Relaxed structures from a DFT study of C on Si's site at the Si core of the basal 30° Shockley partial in SiC (P63mc)

They can include metastable forms and reference structures, such as a clean host or a free molecule. Learned potentials proposed many of the starting structures, and made any amorphous part.

The defect in the dipole's cell (C449Si447), relaxed in r2SCAN:
896
Lattice="19.1785 -20.1684 -0.681 18.2296 20.1684 0.7312 0 0 12.3107" pbc="T T T"
Si 11.87 0.264 0.047
Si 20.825 -2.197 0.134
C 15.399 -0.33 0.087
Si 27.573 0.552 0.136
C 17.265 -17.957 0.194
Si 20.831 -17.333 0.196
C 20.885 -15.442 0.25
C 20.9 -5.35 0.243
Si 19.109 -4.727 0.229
C 19.058 -2.832 0.159
C 24.434 -2.797 0.182
Si 15.495 -2.219 0.194
Si 26.208 -2.138 0.201
C 15.55 -15.435 0.288
Si 19.111 -14.809 0.261
C 19.139 -12.913 0.292
C 24.5 -12.925 0.314
Si 15.583 -12.289 0.327
Si 20.924 -12.288 0.292
C 15.592 -10.405 0.326
C 20.932 -10.396 0.303
Si 17.369 -9.772 0.303
Si 22.714 -9.759 0.324
C 17.362 -7.879 0.285
C 22.708 -7.856 0.318
Si 15.583 -7.262 0.299
Si 20.92 -7.241 0.284
C 15.564 -5.376 0.272
Si 13.783 -4.757 0.312
Si 24.475 -4.693 0.276
C 13.744 -2.863 0.276
Si 10.25 -2.319 0.337
C 13.804 -12.906 0.367
C 10.257 -10.397 0.428
C 26.287 -10.401 0.384
Si 12.036 -9.778 0.377
C 12.033 -7.895 0.357
Si 10.253 -7.288 0.418
Si 26.284 -7.21 0.391
C 10.249 -5.416 0.422
C 26.28 -5.299 0.356
Si 28.07 -9.766 0.451
C 28.066 -7.853 0.477
Si 8.478 -4.786 0.496
Si 29.888 -4.686 0.548
C 8.486 -2.908 0.535
C 31.667 -5.344 0.597
C 29.926 -2.783 0.614
Si 8.666 0.247 0.592
C 3.217 -2.845 0.666
Si 4.995 -2.222 0.65
Si 31.74 -2.19 0.695
C 5.07 -0.328 0.748
Si 3.32 0.312 0.777
Si 35.411 0.321 0.841
C 31.852 -0.296 0.854
Si 30.122 0.364 0.937
C 3.422 2.203 0.874
Si 7.048 2.787 0.938
C 8.846 2.115 0.989
C 30.211 2.253 1.03
Si 33.736 2.845 0.966
C 7.089 4.686 0.996
Si 5.301 5.339 0.965
Si 7.111 7.862 1.04
Si 10.698 5.297 1.122
Si 32.016 5.373 1.073
C 10.689 7.213 1.124
Si 28.485 2.954 1.163
C 28.486 4.809 1.175
Si 26.711 5.411 1.242
C 26.708 7.289 1.233
Si 12.472 7.854 1.206
Si 28.486 7.898 1.175
C 12.463 9.755 1.216
Si 24.926 10.395 1.228
C 24.928 12.277 1.224
Si 12.469 12.928 1.248
C 24.987 2.252 1.308
C 12.498 4.684 1.259
C 23.183 4.751 1.321
Si 16.078 5.35 1.328
Si 21.406 5.372 1.343
C 16.052 7.246 1.284
C 21.385 7.264 1.31
Si 17.828 7.876 1.304
Si 23.156 7.891 1.285
C 17.817 9.766 1.292
C 23.15 9.772 1.267
Si 14.247 10.392 1.261
Si 19.596 10.399 1.292
C 14.25 12.294 1.282
C 19.602 12.292 1.3
Si 17.825 12.915 1.308
Si 23.158 12.907 1.27
C 17.849 14.805 1.339
C 23.172 14.79 1.301
Si 16.077 15.439 1.339
Si 21.408 15.43 1.337
C 14.343 2.189 1.423
C 19.71 2.216 1.428
Si 12.525 2.786 1.354
Si 17.921 2.837 1.427
Si 23.222 2.865 1.37
C 17.867 4.726 1.359
C 16.127 17.335 1.401
Si 17.917 17.964 1.418
C 23.364 -0.292 1.534
Si 19.815 0.322 1.536
Si 25.099 0.362 1.45
C 17.994 19.859 1.497
C 18.066 -0.321 1.575
Si 14.455 0.298 1.6
C 19.927 -17.959 1.721
Si 18.162 -17.329 1.741
C 16.398 -2.846 1.732
C 21.739 -2.817 1.695
Si 18.155 -2.209 1.686
Si 23.512 -2.172 1.688
C 12.665 -0.352 1.694
C 18.213 -15.439 1.795
Si 16.444 -14.806 1.827
Si 21.79 -14.815 1.798
C 21.817 -12.915 1.829
Si 18.251 -12.29 1.836
C 18.259 -10.401 1.84
Si 20.039 -9.766 1.839
C 14.694 -7.882 1.847
C 20.032 -7.87 1.825
Si 18.249 -7.252 1.817
C 18.228 -5.363 1.78
C 23.588 -5.323 1.822
Si 16.444 -4.739 1.793
Si 21.787 -4.712 1.775
C 27.201 -2.731 1.801
Si 12.83 -2.235 1.808
C 16.47 -12.913 1.856
Si 12.921 -12.28 1.916
Si 23.605 -12.292 1.851
C 12.926 -10.402 1.908
C 23.609 -10.394 1.869
Si 14.701 -9.774 1.868
Si 25.393 -9.757 1.914
C 25.388 -7.844 1.92
Si 12.913 -7.269 1.884
Si 23.6 -7.223 1.862
C 12.895 -5.381 1.867
Si 11.114 -4.76 1.944
Si 27.19 -4.653 1.901
Si 9.364 -9.779 1.976
C 9.362 -7.902 1.962
Si 7.589 -7.279 2.022
Si 28.965 -7.22 2.033
C 7.597 -5.403 2.045
C 28.972 -5.314 2.05
C 11.068 -2.833 1.951
Si 5.837 -4.751 2.105
Si 7.664 -2.26 2.117
Si 28.999 -2.104 2.135
Si 32.577 -4.718 2.159
C 5.874 -2.857 2.163
C 32.625 -2.822 2.228
Si 2.344 -2.209 2.216
C 7.824 -0.368 2.195
Si 34.423 -2.2 2.267
C 2.414 -0.314 2.294
Si 0.66 0.319 2.317
Si 6.022 0.287 2.277
C 27.624 0.59 2.262
C 34.506 -0.305 2.368
C 29.041 -0.172 2.437
Si 32.745 0.332 2.408
C 6.123 2.175 2.445
Si 4.341 2.82 2.43
C 32.842 2.22 2.501
C 4.392 4.713 2.488
Si 9.78 2.727 2.62
Si 31.091 2.862 2.574
C 9.791 4.646 2.626
C 31.124 4.749 2.619
Si 8 5.31 2.559
C 8.007 7.223 2.585
C 27.622 2.164 2.653
Si 29.366 5.406 2.698
C 29.374 7.285 2.706
Si 9.792 7.851 2.653
C 9.786 9.757 2.679
Si 11.568 10.395 2.745
Si 25.873 2.868 2.808
C 25.844 4.756 2.792
Si 13.396 5.33 2.8
Si 24.064 5.379 2.843
C 13.375 7.232 2.76
C 24.049 7.269 2.82
Si 15.154 7.867 2.811
Si 20.494 7.883 2.846
Si 25.819 7.896 2.777
C 15.142 9.761 2.807
C 20.485 9.77 2.83
C 25.815 9.771 2.759
Si 16.924 10.395 2.829
Si 22.262 10.4 2.81
C 11.568 12.303 2.772
C 16.929 12.292 2.842
C 22.266 12.289 2.811
Si 15.15 12.917 2.83
Si 20.494 12.914 2.839
C 26.237 -0.154 2.906
C 11.607 2.135 2.896
C 22.36 2.231 2.93
C 15.192 4.714 2.868
C 20.529 4.736 2.893
Si 18.747 5.361 2.89
C 18.721 7.255 2.85
C 15.174 14.81 2.862
C 20.514 14.801 2.87
Si 18.746 15.436 2.888
C 18.791 17.33 2.946
Si 22.461 0.338 3.045
C 17.041 2.206 2.976
Si 15.241 2.824 2.95
Si 20.581 2.847 2.953
C 15.408 -0.334 3.132
C 20.712 -0.308 3.094
Si 17.155 0.311 3.089
C 19.057 -2.832 3.239
Si 20.823 -2.195 3.212
C 17.264 -17.957 3.271
Si 20.832 -17.333 3.272
C 20.885 -15.442 3.327
Si 19.111 -14.809 3.339
C 15.564 -5.377 3.346
C 20.9 -5.349 3.321
Si 19.108 -4.727 3.308
C 13.745 -2.868 3.333
C 24.48 -2.749 3.255
Si 15.495 -2.223 3.258
Si 26.285 -2.064 3.261
Si 11.793 0.254 3.295
C 15.55 -15.435 3.365
C 13.805 -12.907 3.443
C 19.14 -12.913 3.37
C 24.499 -12.922 3.392
Si 15.583 -12.29 3.403
Si 20.924 -12.289 3.369
C 15.591 -10.405 3.401
C 20.932 -10.397 3.38
Si 17.368 -9.772 3.38
Si 22.714 -9.76 3.401
C 12.033 -7.896 3.434
C 17.362 -7.879 3.361
C 22.707 -7.858 3.395
Si 15.583 -7.262 3.377
Si 20.92 -7.241 3.362
C 26.287 -5.295 3.433
Si 13.784 -4.759 3.384
Si 24.495 -4.668 3.352
C 10.255 -10.396 3.506
C 26.288 -10.401 3.462
Si 12.035 -9.779 3.453
Si 28.07 -9.765 3.528
Si 10.252 -7.29 3.486
Si 26.286 -7.207 3.468
C 10.248 -5.418 3.492
C 28.067 -7.851 3.553
Si 8.476 -4.793 3.585
Si 29.885 -4.678 3.616
C 8.474 -2.918 3.646
Si 10.229 -2.318 3.598
C 31.664 -5.34 3.673
C 3.217 -2.844 3.737
C 29.917 -2.766 3.675
Si 4.997 -2.222 3.72
Si 31.731 -2.179 3.767
C 5.079 -0.327 3.792
Si 3.324 0.312 3.835
Si 8.593 0.262 3.841
C 31.799 -0.287 3.912
Si 35.411 0.322 3.916
C 3.424 2.202 3.949
Si 30.019 0.367 3.989
Si 7.035 2.803 4.023
Si 33.734 2.845 4.043
Si 5.298 5.344 4.043
C 8.811 2.138 4.085
C 30.197 2.24 4.112
C 7.081 4.696 4.075
Si 32.016 5.372 4.15
Si 7.11 7.862 4.118
C 10.218 -0.507 4.16
Si 28.451 2.857 4.202
C 28.469 4.755 4.226
Si 10.7 5.298 4.197
C 10.69 7.213 4.2
Si 28.484 7.898 4.25
C 12.503 4.688 4.33
Si 26.71 5.397 4.314
C 26.709 7.281 4.308
Si 12.472 7.854 4.283
C 12.464 9.755 4.293
C 23.15 9.772 4.342
Si 14.247 10.392 4.339
Si 24.927 10.396 4.304
C 24.928 12.278 4.3
Si 12.468 12.93 4.325
Si 23.158 12.907 4.345
C 25.01 2.266 4.386
Si 12.538 2.796 4.426
Si 23.233 2.863 4.444
C 17.866 4.725 4.437
C 23.186 4.75 4.398
Si 16.077 5.348 4.406
Si 21.408 5.371 4.418
C 16.052 7.246 4.361
C 21.385 7.263 4.386
Si 17.828 7.876 4.382
Si 23.156 7.891 4.36
C 17.817 9.765 4.37
Si 19.596 10.398 4.37
C 14.249 12.295 4.359
C 19.601 12.292 4.377
Si 17.825 12.915 4.386
C 17.849 14.805 4.417
C 23.173 14.791 4.374
Si 16.077 15.439 4.416
Si 21.408 15.431 4.412
Si 25.187 0.387 4.465
C 14.359 2.191 4.495
C 19.708 2.216 4.507
Si 17.919 2.835 4.505
C 16.126 17.334 4.477
Si 17.916 17.964 4.495
C 23.41 -0.277 4.567
Si 19.806 0.321 4.613
C 17.993 19.859 4.575
C 18.049 -0.319 4.655
Si 14.54 0.297 4.663
C 19.928 -17.96 4.799
Si 18.162 -17.33 4.818
Si 21.792 -4.709 4.849
C 16.387 -2.842 4.811
C 21.749 -2.812 4.766
Si 18.149 -2.208 4.763
Si 23.525 -2.16 4.755
C 12.849 -0.367 4.751
C 18.212 -15.44 4.873
Si 16.442 -14.807 4.904
Si 21.787 -14.811 4.876
C 16.468 -12.913 4.934
C 21.816 -12.913 4.907
Si 18.25 -12.29 4.913
Si 23.605 -12.292 4.929
C 18.259 -10.401 4.918
C 23.61 -10.394 4.947
Si 14.705 -9.781 4.945
Si 20.038 -9.766 4.916
C 14.705 -7.896 4.925
C 20.03 -7.87 4.902
Si 18.247 -7.252 4.894
Si 23.601 -7.223 4.934
C 12.928 -5.421 4.945
C 18.225 -5.363 4.858
C 23.59 -5.323 4.887
Si 16.439 -4.738 4.871
C 27.206 -2.721 4.892
Si 12.875 -2.262 4.881
Si 12.919 -12.283 4.991
C 12.925 -10.403 4.985
Si 25.394 -9.756 4.991
C 9.364 -7.895 5.041
C 25.389 -7.844 4.996
Si 12.93 -7.289 4.961
Si 11.154 -4.839 5.018
Si 27.191 -4.648 4.978
C 11.168 -3.01 5.02
Si 9.365 -9.776 5.053
Si 7.588 -7.281 5.101
Si 28.966 -7.217 5.109
C 7.589 -5.407 5.125
C 28.975 -5.31 5.125
Si 5.827 -4.757 5.183
Si 32.577 -4.718 5.234
C 5.842 -2.871 5.243
Si 7.601 -2.252 5.199
Si 29.02 -2.137 5.227
C 32.624 -2.821 5.298
Si 2.35 -2.209 5.293
Si 34.422 -2.199 5.34
C 7.613 -0.358 5.295
C 2.431 -0.313 5.37
C 34.502 -0.304 5.434
Si 0.667 0.317 5.394
Si 5.926 0.303 5.369
C 29.152 -0.259 5.534
Si 32.74 0.332 5.462
C 6.099 2.188 5.525
Si 4.33 2.832 5.51
C 32.837 2.22 5.573
Si 31.085 2.86 5.643
C 4.386 4.721 5.566
Si 8.002 5.311 5.636
Si 9.799 2.74 5.687
C 9.796 4.653 5.702
C 31.12 4.746 5.692
C 8.008 7.223 5.662
Si 9.792 7.851 5.73
C 27.588 2.361 5.784
Si 29.36 5.394 5.754
C 13.374 7.23 5.839
C 29.37 7.277 5.772
C 9.787 9.757 5.757
C 25.816 9.774 5.835
Si 11.568 10.395 5.823
C 11.568 12.304 5.849
C 10.245 -0.516 5.9
Si 25.839 2.926 5.901
C 15.191 4.713 5.948
C 25.822 4.794 5.878
Si 13.394 5.326 5.88
Si 24.052 5.397 5.922
C 18.722 7.255 5.927
C 24.042 7.281 5.899
Si 15.153 7.866 5.888
Si 20.495 7.883 5.923
Si 25.818 7.897 5.853
C 15.142 9.76 5.884
C 20.486 9.77 5.907
Si 16.924 10.395 5.906
Si 22.263 10.4 5.886
C 16.929 12.292 5.92
C 22.267 12.29 5.888
Si 15.15 12.917 5.908
Si 20.494 12.915 5.916
C 15.173 14.81 5.939
C 20.516 14.802 5.947
C 25.955 -0.287 6.044
C 11.638 2.154 5.956
C 22.369 2.231 6.005
Si 15.238 2.823 6.031
Si 20.585 2.846 6.028
C 20.532 4.735 5.97
Si 18.749 5.36 5.967
Si 18.747 15.437 5.965
C 18.793 17.332 6.023
Si 22.483 0.339 6.103
C 17.039 2.206 6.057
C 15.4 -0.33 6.243
C 20.726 -0.309 6.159
Si 11.87 0.264 6.202
Si 17.152 0.311 6.186
Si 27.588 0.549 6.161
C 17.261 -17.958 6.348
C 19.06 -2.831 6.312
C 24.438 -2.796 6.337
Si 15.495 -2.219 6.348
Si 20.828 -2.196 6.285
Si 26.214 -2.135 6.347
Si 20.831 -17.333 6.351
C 15.545 -15.437 6.442
C 20.884 -15.442 6.405
Si 19.11 -14.809 6.416
C 19.139 -12.913 6.447
Si 20.924 -12.288 6.447
C 17.362 -7.879 6.44
Si 20.92 -7.241 6.437
C 15.564 -5.376 6.427
C 20.901 -5.35 6.394
Si 19.11 -4.727 6.383
Si 24.477 -4.691 6.431
C 13.745 -2.864 6.431
C 13.801 -12.908 6.521
C 24.501 -12.925 6.469
Si 15.581 -12.29 6.481
C 15.591 -10.406 6.481
C 20.932 -10.396 6.458
C 26.288 -10.401 6.539
Si 12.035 -9.779 6.532
Si 17.368 -9.772 6.458
Si 22.714 -9.759 6.478
C 12.033 -7.896 6.512
C 22.708 -7.856 6.47
Si 15.582 -7.262 6.454
Si 26.286 -7.207 6.545
C 26.283 -5.294 6.511
Si 13.783 -4.757 6.467
Si 10.25 -2.319 6.493
C 10.257 -10.399 6.582
Si 28.071 -9.764 6.605
C 28.068 -7.85 6.63
Si 10.253 -7.289 6.573
C 10.249 -5.416 6.577
Si 8.478 -4.787 6.651
Si 29.893 -4.693 6.698
C 8.486 -2.908 6.691
Si 8.666 0.247 6.747
C 31.671 -5.347 6.751
C 3.216 -2.845 6.821
C 29.937 -2.797 6.761
Si 4.995 -2.222 6.806
Si 31.747 -2.189 6.847
C 5.069 -0.328 6.904
Si 3.32 0.312 6.933
C 31.87 -0.296 6.996
Si 35.403 0.321 6.991
C 3.421 2.203 7.029
Si 30.135 0.344 7.077
C 8.847 2.115 7.144
Si 7.048 2.787 7.093
Si 33.73 2.842 7.118
Si 5.302 5.339 7.12
C 30.197 2.24 7.188
C 7.089 4.686 7.151
Si 32.009 5.37 7.227
Si 7.111 7.862 7.196
Si 28.475 2.964 7.304
C 28.485 4.818 7.32
Si 10.698 5.297 7.278
C 10.689 7.213 7.279
Si 28.486 7.894 7.327
C 12.498 4.684 7.414
Si 26.707 5.416 7.396
C 16.053 7.246 7.439
C 26.706 7.292 7.388
Si 12.472 7.854 7.361
Si 23.154 7.895 7.44
C 12.464 9.755 7.371
C 17.817 9.766 7.447
C 23.149 9.774 7.421
Si 14.247 10.391 7.417
Si 19.596 10.399 7.447
Si 24.926 10.395 7.383
C 14.251 12.293 7.437
C 24.928 12.277 7.378
Si 12.471 12.926 7.403
Si 23.157 12.907 7.425
C 25.002 2.251 7.472
Si 12.525 2.786 7.509
Si 23.228 2.864 7.527
C 17.868 4.726 7.514
C 23.183 4.752 7.478
Si 16.079 5.35 7.483
Si 21.406 5.372 7.498
C 21.384 7.264 7.465
Si 17.828 7.876 7.459
C 19.601 12.292 7.455
Si 17.825 12.916 7.463
C 17.848 14.806 7.494
C 23.172 14.79 7.456
Si 16.076 15.44 7.493
Si 21.408 15.43 7.492
Si 25.079 0.351 7.591
C 14.343 2.189 7.578
C 19.713 2.216 7.582
Si 17.923 2.836 7.582
C 16.123 17.337 7.554
Si 17.914 17.964 7.572
C 17.988 19.86 7.649
C 18.07 -0.321 7.729
C 23.35 -0.297 7.68
Si 19.821 0.321 7.688
C 21.735 -2.821 7.848
Si 18.157 -2.209 7.84
Si 23.506 -2.181 7.841
C 12.666 -0.352 7.85
Si 14.456 0.298 7.756
C 19.925 -17.959 7.876
Si 18.16 -17.33 7.895
C 18.211 -15.44 7.95
C 18.229 -5.364 7.934
Si 16.444 -4.739 7.947
Si 21.785 -4.716 7.929
C 16.399 -2.846 7.887
Si 16.442 -14.807 7.981
Si 21.79 -14.815 7.953
C 16.468 -12.914 8.011
C 21.817 -12.915 7.984
Si 18.25 -12.29 7.991
Si 23.605 -12.292 8.006
C 18.259 -10.402 7.995
C 23.609 -10.394 8.023
Si 14.701 -9.774 8.023
Si 20.038 -9.766 7.993
C 14.694 -7.883 8.003
C 20.032 -7.87 7.979
Si 12.913 -7.269 8.039
Si 18.249 -7.252 7.971
Si 23.599 -7.228 8.015
C 12.895 -5.381 8.023
C 23.584 -5.332 7.972
C 27.207 -2.72 7.97
Si 12.83 -2.235 7.963
Si 12.92 -12.28 8.071
C 12.926 -10.402 8.063
Si 9.365 -9.78 8.13
Si 25.394 -9.757 8.068
C 9.362 -7.903 8.117
C 25.389 -7.845 8.074
Si 11.114 -4.76 8.099
Si 27.191 -4.652 8.058
C 11.068 -2.833 8.106
Si 7.589 -7.279 8.177
Si 28.965 -7.22 8.189
C 7.597 -5.403 8.2
C 28.975 -5.314 8.207
Si 5.837 -4.752 8.26
Si 32.577 -4.719 8.316
C 5.874 -2.857 8.319
Si 7.664 -2.26 8.272
Si 29.048 -2.157 8.304
C 32.625 -2.822 8.386
Si 2.342 -2.209 8.371
Si 34.424 -2.2 8.423
C 7.824 -0.368 8.351
C 2.411 -0.314 8.448
Si 6.022 0.287 8.432
C 34.508 -0.305 8.525
Si 0.657 0.319 8.471
Si 27.631 0.548 8.517
C 29.267 -0.292 8.628
Si 32.748 0.329 8.564
C 6.123 2.175 8.6
Si 4.341 2.82 8.585
C 4.392 4.713 8.643
C 32.838 2.218 8.656
Si 31.085 2.857 8.729
Si 8 5.31 8.715
C 8.007 7.223 8.74
Si 9.78 2.727 8.775
C 9.791 4.646 8.781
C 31.12 4.746 8.775
Si 9.792 7.851 8.808
C 9.786 9.758 8.834
C 27.618 2.365 8.875
Si 29.364 5.407 8.855
C 13.375 7.232 8.915
C 29.373 7.286 8.861
Si 25.817 7.9 8.933
C 25.815 9.774 8.914
Si 11.569 10.395 8.9
C 11.569 12.303 8.927
Si 25.852 2.916 8.984
C 15.192 4.713 9.023
C 20.529 4.735 9.049
C 25.826 4.789 8.954
Si 13.396 5.329 8.955
Si 18.747 5.36 9.045
Si 24.054 5.395 9
C 18.721 7.255 9.006
C 24.042 7.28 8.976
Si 15.154 7.867 8.966
Si 20.494 7.884 9.001
C 15.143 9.76 8.962
C 20.485 9.77 8.985
Si 16.925 10.395 8.984
Si 22.262 10.401 8.965
C 16.93 12.292 8.998
C 22.266 12.289 8.966
Si 15.15 12.917 8.986
Si 20.493 12.914 8.994
C 15.174 14.81 9.017
C 20.513 14.801 9.025
Si 18.745 15.436 9.043
C 11.608 2.135 9.052
C 17.041 2.206 9.13
C 22.363 2.229 9.087
Si 15.242 2.824 9.105
Si 20.582 2.847 9.108
C 18.789 17.331 9.1
C 20.711 -0.311 9.25
C 26.054 -0.249 9.152
Si 17.157 0.31 9.243
Si 22.459 0.335 9.204
C 15.409 -0.334 9.287
C 17.264 -17.957 9.426
Si 20.832 -17.333 9.427
C 19.055 -2.833 9.394
C 24.449 -2.788 9.414
Si 15.496 -2.223 9.413
Si 20.821 -2.198 9.367
Si 26.236 -2.119 9.435
C 15.549 -15.436 9.52
C 20.885 -15.442 9.482
Si 19.11 -14.81 9.493
C 19.139 -12.914 9.524
C 24.498 -12.922 9.547
Si 20.924 -12.289 9.524
C 20.931 -10.397 9.535
Si 17.369 -9.772 9.535
C 17.363 -7.879 9.516
C 22.706 -7.861 9.55
Si 15.583 -7.262 9.532
Si 20.919 -7.243 9.517
C 15.565 -5.376 9.501
C 20.899 -5.352 9.475
Si 13.784 -4.759 9.539
Si 19.107 -4.728 9.463
Si 24.48 -4.689 9.509
C 13.746 -2.868 9.488
Si 11.793 0.254 9.45
C 13.804 -12.906 9.599
Si 15.583 -12.289 9.558
C 15.592 -10.405 9.556
C 26.287 -10.402 9.617
Si 12.036 -9.778 9.608
Si 22.714 -9.762 9.556
C 12.033 -7.896 9.59
Si 10.252 -7.29 9.641
Si 26.285 -7.209 9.623
C 10.248 -5.418 9.647
C 26.283 -5.298 9.588
C 10.256 -10.395 9.662
Si 28.07 -9.765 9.683
C 28.067 -7.852 9.709
Si 8.476 -4.793 9.74
C 31.669 -5.347 9.831
Si 29.89 -4.694 9.784
C 8.474 -2.918 9.801
Si 10.229 -2.318 9.753
C 3.216 -2.844 9.892
C 29.928 -2.796 9.857
Si 4.997 -2.222 9.875
Si 31.739 -2.184 9.935
C 5.078 -0.327 9.947
Si 3.323 0.312 9.989
Si 8.593 0.262 9.996
C 31.84 -0.292 10.101
Si 35.412 0.321 10.074
C 3.424 2.202 10.103
Si 30.078 0.355 10.19
C 8.811 2.138 10.241
Si 7.034 2.803 10.178
Si 33.735 2.844 10.197
C 7.081 4.696 10.231
Si 5.298 5.344 10.198
C 10.218 -0.507 10.315
C 30.2 2.238 10.278
Si 32.015 5.373 10.304
Si 7.11 7.862 10.273
Si 28.467 2.907 10.409
C 28.479 4.787 10.411
Si 10.7 5.298 10.352
C 10.69 7.213 10.355
Si 12.473 7.853 10.438
Si 28.485 7.9 10.408
C 12.464 9.755 10.449
C 12.503 4.688 10.485
Si 26.71 5.41 10.476
C 16.052 7.245 10.517
C 21.384 7.264 10.542
C 26.708 7.29 10.465
Si 17.828 7.876 10.538
Si 23.154 7.895 10.517
C 17.817 9.765 10.525
C 23.149 9.775 10.499
Si 14.247 10.391 10.494
Si 19.596 10.399 10.526
Si 24.926 10.397 10.461
C 14.251 12.293 10.515
C 19.602 12.292 10.533
C 24.928 12.279 10.455
Si 12.47 12.926 10.481
Si 17.825 12.915 10.542
Si 23.158 12.907 10.501
C 23.172 14.791 10.529
C 14.359 2.191 10.65
C 25.006 2.263 10.551
Si 12.538 2.796 10.581
Si 23.229 2.865 10.604
C 17.866 4.725 10.592
C 23.183 4.752 10.555
Si 16.077 5.348 10.561
Si 21.406 5.372 10.575
C 17.849 14.805 10.573
Si 16.077 15.439 10.572
Si 21.408 15.431 10.567
C 16.126 17.335 10.634
C 23.382 -0.287 10.749
Si 25.136 0.374 10.669
C 19.707 2.215 10.662
Si 17.918 2.835 10.66
Si 17.916 17.964 10.651
C 17.993 19.859 10.732
C 18.049 -0.32 10.811
Si 14.54 0.297 10.818
Si 19.806 0.32 10.771
C 21.739 -2.818 10.924
Si 18.148 -2.209 10.92
Si 23.511 -2.173 10.916
C 12.85 -0.367 10.906
C 19.929 -17.96 10.954
Si 18.163 -17.33 10.974
C 18.213 -15.44 11.028
Si 21.787 -14.811 11.031
Si 18.247 -7.252 11.05
C 18.225 -5.363 11.014
C 23.584 -5.333 11.047
Si 16.439 -4.738 11.026
Si 21.787 -4.714 11.006
C 16.387 -2.842 10.966
Si 12.876 -2.262 11.037
Si 16.443 -14.806 11.059
C 16.469 -12.913 11.089
C 21.816 -12.913 11.062
Si 12.922 -12.279 11.148
Si 18.25 -12.29 11.068
Si 23.605 -12.292 11.085
C 12.927 -10.4 11.141
C 18.259 -10.401 11.073
C 23.609 -10.394 11.103
Si 14.706 -9.779 11.101
Si 20.038 -9.767 11.072
Si 25.393 -9.758 11.146
C 14.705 -7.895 11.08
C 20.031 -7.87 11.058
Si 12.93 -7.288 11.117
Si 23.599 -7.228 11.091
C 12.928 -5.42 11.1
Si 27.186 -4.655 11.136
C 27.192 -2.728 11.052
Si 9.365 -9.775 11.209
C 9.365 -7.894 11.196
C 25.388 -7.846 11.152
Si 11.154 -4.839 11.173
C 11.168 -3.01 11.175
Si 7.588 -7.28 11.257
Si 28.964 -7.221 11.268
C 7.589 -5.407 11.281
C 28.971 -5.316 11.287
Si 5.827 -4.757 11.339
Si 32.578 -4.72 11.393
C 5.841 -2.87 11.398
Si 7.601 -2.252 11.354
Si 2.35 -2.209 11.449
Si 29.01 -2.136 11.39
C 32.628 -2.825 11.463
Si 34.425 -2.201 11.501
C 7.613 -0.358 11.451
C 2.432 -0.313 11.525
Si 0.668 0.317 11.55
Si 5.926 0.303 11.523
C 34.512 -0.306 11.602
Si 32.756 0.331 11.636
C 29.122 -0.246 11.719
C 6.098 2.188 11.68
C 32.845 2.22 11.733
Si 4.33 2.832 11.665
C 4.386 4.721 11.721
Si 9.799 2.74 11.842
Si 31.097 2.866 11.801
C 31.126 4.751 11.85
Si 8.002 5.311 11.792
C 8.007 7.223 11.818
C 9.796 4.653 11.858
Si 29.368 5.409 11.925
C 29.374 7.287 11.937
Si 9.792 7.85 11.886
C 9.786 9.757 11.912
C 27.588 2.341 11.977
C 25.823 4.794 12.034
Si 13.394 5.326 12.036
C 13.374 7.229 11.994
Si 15.153 7.866 12.044
Si 25.818 7.9 12.01
C 15.142 9.76 12.04
C 25.816 9.775 11.992
Si 11.568 10.394 11.978
Si 22.262 10.4 12.043
C 11.568 12.303 12.005
C 22.268 12.29 12.044
C 10.245 -0.516 12.055
C 11.639 2.154 12.111
Si 25.838 2.925 12.066
C 15.19 4.713 12.104
C 20.53 4.735 12.126
Si 18.748 5.361 12.123
Si 24.052 5.397 12.078
C 18.722 7.255 12.083
C 24.042 7.281 12.053
Si 20.494 7.884 12.079
C 20.486 9.77 12.063
Si 16.924 10.394 12.062
C 16.929 12.291 12.075
Si 15.15 12.917 12.063
Si 20.494 12.915 12.072
C 15.175 14.809 12.095
C 20.516 14.802 12.103
Si 18.747 15.437 12.121
C 25.968 -0.279 12.235
C 17.038 2.206 12.213
C 22.361 2.23 12.161
Si 15.238 2.823 12.186
Si 20.581 2.847 12.184
C 18.794 17.331 12.179
C 20.72 -0.31 12.323
Si 17.151 0.311 12.342
Si 22.473 0.337 12.274
